DFT results

- CH3CH(CH3)OH adsorbed on Mo(110) precovered with 1.7 PhEt per nm², 1.75 nm² cell, PhEt: ethylbenzene: r2SCAN+rVV10//rev-vdW-DF2 (remark: the same calculation in rev-vdW-DF2 missed its lab check on clean surfaces; the search may have missed a lower arrangement of the layer) energy of adsorption (negative = exothermic) -0.93 eV
- AlF₂I adspecies on the Al termination of Al₃Ti(110): r2SCAN+rVV10//rev-vdW-DF2 (remark: the same calculation in rev-vdW-DF2 missed its lab check on binding energies) ΔG of adsorption at 200 °C and a pressure of 10 Pa, harmonic adsorbate model -1.14 eV, ΔG of adsorption at 300 °C and a pressure of 10 Pa, harmonic adsorbate model -0.87 eV, ΔG of adsorption at 400 °C and a pressure of 10 Pa, harmonic adsorbate model -0.60 eV
- Si (elemental silicon), S_Si-Clᵢ associate, charge 0, spin 1/2, about Cs symmetry, nucleus: S with 2 Si at 2.18 Å, part of the defect, 3.28 Å from the atom with the most spin: DD-PBE0 on HSE06 geometries site spin magnetisation (Voronoi-cell integration) 0.020 electrons
- GaN (gallium mononitride), Al_Ga-Hᵢ associate, charge -1, Cs symmetry, local vibrational mode: the 6th highest of 6, in a phonon gap: DFT-r2SCAN (remark: its lab check passed, but had no case like this) harmonic vibrational frequency 382 cm-1
- (110)-oriented rock-salt SrO/BaO superlattice, 1/1 cation-plane stacking, stress-free, P4mm, pseudocubic a ≤ b: PBEsol on r2SCAN+rVV10 geometries (remark: not checked against measurements) a-axis Born effective charge averaged over the O atoms -2.61 e, mean Born charge of oxygen in the b direction -2.61 e, mean oxygen Born dynamical charge along c -2.59 e
- the aqueous conversion of [Ni(C6H6O7)(H2O)3] (octahedral, triplet, ligand bound by 1 alcohol OH and 2 carboxyl O, protonated at carboxyl O and coordinated alcohol O) to [Ni(C6H6O7)(H2O)5] (octahedral, triplet, ligand bound by 1 carboxyl O, protonated at alcohol O and carboxyl O), balanced by liquid water; ligand, in any protonation state: citrate: r2SCAN-D4/SMD//B3LYP-D4 with no outer waters (remark: not checked against measurements) change in standard Gibbs free energy at 25 °C 16.0 kJ/mol
- EI fragmentation PH(NH₂) + e⁻ → [NH₂]⁺ + PH + 2e⁻ (gas phase): CCSD(T)//ωB97X-D3(BJ) (remark: not checked against measurements; a structure keeps a stray imaginary mode) thermodynamic threshold (T = 0 K) 14.35 eV
- CH₃C(ads) → CH₃(ads) + C(ads) on Rh(111): harmonic transition-state theory on r2SCAN+rVV10//rev-vdW-DF2 (remark: the same calculation in rev-vdW-DF2 missed its lab check on barriers; the slab's lower magnetic state isn't used) base-10 logarithm of the forward reaction rate constant in s⁻¹ at 200 °C -3.8, base-10 logarithm of the forward reaction rate constant in s⁻¹ at 300 °C -0.8, base-10 logarithm of the forward reaction rate constant in s⁻¹ at 400 °C 1.3, common logarithm of the rate constant of the back reaction in s⁻¹ per site, at 300 °C and unit coverages 4.6
- O-site N dopant in amorphous InGaZnO (In/Ga/Zn = 1/1/4), O site with bonds to Ga (1.85, 1.85 Å) and Zn (1.92 Å) before defect formation, εF at the CBM, μ = ½E(N₂) and ½E(O₂): HISS (remark: a learned potential made the glass; not checked against measurements, and a related check on crystals missed; one site in one model) E^f (q = +1) 6.07 eV, E^f (q = -1) 3.57 eV
- gas-phase reaction [TaI5]2 → 2 TaI5: a collision-limit estimate on PBE0-D3(BJ) (remark: not checked against measurements) log10(k∞,max/s⁻¹) at 200 °C 11.7
- gas-phase reaction Co(C2H4)(CO)2(NO) → Co(CO)2(NO) + C2H4: a collision-limit estimate on ωB97M(2)//PBE0-D3(BJ) (remark: not checked against measurements; the functionals disagree widely; far from the other functionals) log10(k∞,max/s⁻¹) at 200 °C -3.5, log10(k∞,max/s⁻¹) at 300 °C 0.4, log10(k∞,max/s⁻¹) at 400 °C 3.0
- reaction 1/2 Ni2Si(s) + SiH2Cl2(g) → NiSi(s) + 1/2 SiCl4(g) + H2(g): RPBE//rev-vdW-DF2 (remark: not checked against measurements) E_elec(products) − E_elec(reactants) -0.11 eV, reaction free energy at 200 °C with each gas at 1 bar -0.28 eV, reaction free energy at 300 °C with each gas at 1 bar -0.31 eV, reaction free energy at 400 °C with each gas at 1 bar -0.34 eV
- adsorbate-free TiN(100) paired with non-crystalline SiO₂ bearing 4.1 OH per square nanometre, initial uptake of dicarbonyl(methylcyclopentadienyl)(nitrosyl)molybdenum after the inhibitor acetylacetone (enol) (100 Pa; a layer with a one-molecule gap in each cell wherever it stays), P_prec = 10 Pa: transition-state theory on optB88-vdW//r2SCAN+rVV10 (no better than guessing on published processes) (remark: r2SCAN+rVV10 missed its lab check on sticking probabilities; first steps on ideal surfaces, not a film's selectivity; one patch of a glass that a learned potential made; the slab has a lower form; this approach missed its lab check on selectivity; uptake on TiN(100) is rough) decades of uptake selectivity, TiN(100) over SiO₂, at 250 °C 2.4, decades of uptake selectivity, TiN(100) over SiO₂, at 350 °C 1.8
- bare RuAl(110), C atom (bonded to 3 H and Si; one of 2 alike) of intact adsorbed SiMe2Cl2, coverage 1.00 per nm²: RPBE ΔSCF on r2SCAN+rVV10 geometries (remark: not checked against measurements; at best metastable, as a reacted form is lower; the hole is probably overscreened in this small cell) core-level C 1s binding-energy shift (relative to C bonded to 3 H and Si in gaseous SiMe2Cl2, after adding the adsorbate-free surface's work function) -0.87 eV
- amorphous Al2O3 with 7.2 OH per nm², (tert-butyl)phosphine adsorbed, 1.11 nm² cell, gas at 10 Pa: transition-state theory on HSE06-D3(BJ)//r2SCAN+rVV10 (remark: not checked against measurements; one patch of a glass that a learned potential made; the slab has a lower form) log10 θeq of the intact molecule at 250 °C, neglecting reactions -3.7
- SiO₂ on a Si(001) substrate (model #2), Si dangling bond (backed by three Si, a centre of the Pb family) near the interface, 1.1 Å into the Si from interface 1, total charge 0, reaction: Si• + H2 → Si-H + H: DFT-r2SCAN (remark: one path at one site in one model; the released atom ends up bonded, not free; only H's modes are counted; the same calculation in HSE06 missed its lab check) zero-point energy contribution to the forward reaction barrier for hydrogen (¹H) -0.103 eV, ZPE correction to the forward barrier (D) -0.073 eV, ZPE correction to the reverse activation energy (H) -0.178 eV, ZPE(transition state) − ZPE(final state) for deuterium -0.126 eV, reaction-energy shift from zero-point motion for ¹H 0.075 eV, ZPE correction to the reaction energy (D) 0.053 eV
- B20 CoSi in P213: rev-vdW-DF2 ΔHf(298 K), harmonic approximation -0.580 eV atom⁻¹
- a-InGaZnO (In:Ga:Zn = 2:1:1), O atom (neighbours Ga at 1.81 Å (which has 4 O), Zn at 1.93 Å (4 O), In at 2.12 Å (6 O)), quenched configuration 4, free of defects, after an energy-lowering rearrangement, broadening width 1 eV, measured ZnO peak used as the energy calibration standard: LAK with a full core hole on r2SCAN geometries (remark: such values missed their lab check; a learned potential made the glass) E_onset (O K-edge, σ = 0.25 Mb) 531.89 eV, centroid energy of the O K-edge absorption spectrum between 528 and 548 eV 538.40 eV, oxygen K-edge absorption peak energy (1st of 3 peaks) 534.1 eV, O K-edge absorption peak energy (2nd of 3 peaks) 538.6 eV, energy of the 3rd of 3 peaks in the O K-edge XAS spectrum 543.3 eV
- hydrogenated amorphous silicon, with 10% H (modelled as H12Si108), reaction Si-H + H2O → Si-OH + H2 of one molecule with one Si-H bond, at one 1.5 Å bond picked for a low transition state, with the attacked Si bonded to H at 1.50, Si at 2.32, Si at 2.37 and Si at 2.38 Å, and the leaving H to 1 Si: PBE0-D3(BJ) on r2SCAN+rVV10 geometries (remark: not checked against measurements; a learned potential made the glass; other bonds change too; some cells of the glass have a lower form) energy of the pre-reaction complex relative to the gas-phase molecule and the bare glass -0.62 eV
- low-density amorphous InGaZnO₄ (5.24 g/cm³), O atom (bonded to 1 In and 2 Zn; 3.56 Å from the defect) at an O vacancy (charge 0; the missing O was bonded to 1 Ga and 3 Zn; nearest metals Ga at 1.6 Å, Zn at 1.7 Å, Zn at 2.5 Å, Zn at 2.6 Å and Zn at 3.7 Å): DFT-r2SCAN (remark: such values missed their lab check; a learned potential made the glass) ¹⁷O C_Q 4.92 MHz, EFG asymmetry parameter η 0.45
- amorphous In-Ga-Zn oxide (In:Ga:Zn = 1:3:2), Zn atom (bonded to 6 O; to 4 O without the defect; 3.94 Å from the defect) at an O vacancy (charge 0; the missing O was bonded to 1 In and 2 Ga; nearest metals Ga at 1.5 Å, Ga at 1.6 Å, In at 2.7 Å, Zn at 3.3 Å and In at 3.5 Å): DFT-r2SCAN (remark: not checked against measurements; a learned potential made the glass; with the core hole its sign may differ) initial-state zinc 1s core-electron binding energy minus its mean value in the film without defects 0.45 eV, initial-state chemical shift of the Zn 1s XPS binding energy from the same atom's defect-free value -0.10 eV
- CuCp adsorbed on Cu(111): rev-vdW-DF2 shortest Cu(adsorbate)–Cu(surface) bond length 2.39 Å, Cu–C bond distance in the adsorbate 2.19 Å, internal C-C bond length of the adsorbate 1.43 Å
- gaseous SnClI, name: chloroiodotin: binary-encounter-Bethe (BEB) theory on Hartree-Fock orbitals with an ωB97M-V threshold (remark: not checked against measurements) maximum total EI cross section 12.6 Å², incident electron energy at maximum ionization cross section 56 eV
- one added water molecule (whole or as two hydroxyls) in amorphous In-Ga oxide (In:Ga = 1:5), at a site beside a void where it rests at charge 0 as two hydroxyls, with O bonded to Ga at 1.88 Å, Ga at 1.90 Å, and O bonded to Ga at 1.96 Å, Ga at 2.10 Å, Fermi level at the conduction band minimum, against water vapour: DD-PBE0 (remark: a learned potential made the glass; not checked against measurements, and a related check on crystals missed; without dispersion; one site in one model) E^f (q = 0) -0.95 eV
- orthorhombic Si₂CN₄ (silicon carbodiimide nitride) in Aea2, no. 41, Asᵢ center: r2SCAN with HSE06 band edges (remark: a lower state may be missing; the carriers may be the host's own; a charge may not be stable; the host's gap may be too narrow) transition level ε(-/2-) measured from the VBM 4.36 eV, transition level ε(-/2-) measured down from the CBM 1.41 eV
- aqueous conversion of [RuOF3(OH)(H2O)] (distorted octahedral, singlet) to [RuOF3(OH)(H2O)] (octahedral, triplet): ωB97M-V/SMD//B3LYP-D4 with no outer waters (remark: not checked against measurements) change in standard Gibbs free energy at 25 °C 19.9 kJ/mol
- O-covered Ir(111) (0.25 ML, fcc sites, 2×2), N atom (bonded to 2 N, and to Ir of the surface) of intact adsorbed benzotriazole, surface coverage 0.98 nm⁻²: r2SCAN ΔSCF on r2SCAN+rVV10 geometries (remark: not checked against measurements) core-level N 1s binding-energy shift (relative to N bonded to 2 N in gaseous benzotriazole, after adding the adsorbate-free surface's work function) 0.29 eV, initial-state part of the N 1s shift (relative to N bonded to 2 N in gaseous benzotriazole, after adding the adsorbate-free surface's work function) 3.03 eV, final-state (screening) part of the N 1s shift (relative to N bonded to 2 N in gaseous benzotriazole, after adding the adsorbate-free surface's work function) -2.74 eV
- Σ33 (225)[1-10] symmetric tilt grain boundary in rock-salt TiN: DFT-r2SCAN (remark: not checked against measurements) work of separation relative to the crystal's relaxed free surfaces 2.83 J m-2, work of cohesion of the perfect crystal across the grain-boundary planes 5.61 J m-2
- the gas-phase dissociation VO(OH)2 → VO(OH) + OH: r2SCAN-D4//ωB97X-D3(BJ) (remark: not checked against measurements) D_0 5.11 eV
- a-InGaZnO (In:Ga:Zn = 4:2:3), mean spectrum of 8 random O atoms, sample 1, generated by quenching, no defect introduced, smeared by 1 eV, energy axis anchored to the peak position measured for ZnO: r2SCAN with half a core hole (remark: not checked against measurements; a learned potential made the glass) O K-edge XANES peak height (absolute cross section, peak 1 of 2) 0.97 Mb, oxygen K-edge photoabsorption cross section at peak 2 of 2 0.82 Mb
- the gas-phase dissociative ionization e⁻ + TiCl4(PMe3) → TiCl3(PMe3) + Cl⁺ + 2 e⁻: ωB97M-V//ωB97X-D3(BJ) (remark: not checked against measurements) thermodynamic threshold (T = 0 K) 16.00 eV
- pair of neutral Mo and Os atoms in vacuum, lowest-lying state found, unrestricted orbitals: scalar-relativistic r2SCAN ⟨S^2⟩ at 0.8 Å separation 2.38, ⟨S^2⟩ at 0.9 Å separation 2.09, ⟨S^2⟩ at 1 Å separation 2.05, ⟨S^2⟩ at 1.1 Å separation 2.04, ⟨S^2⟩ at 1.2 Å separation 1.04, ⟨S^2⟩ at 1.3 Å separation 2.01